Crystal; Space group; System; Functional; Remark; Result
MgRuO4; P2/c; (001) surface, 7.6 Å film; HSE; doubtful: it includes the strain energy of another functional's geometry; γ_surf 0.55 J/m2
NbB3; C2/c; -; GGA-PBEsol; -; E_f -0.55 eV/atom
Sn7Si9; Cm; -; HSE; -; theoretical gap between the highest occupied and lowest unoccupied levels 0.000 eV
ZrGe; Pnma; (001) surface, 5.4 Å film; r²SCAN; -; γ_surf 1.36 J/m2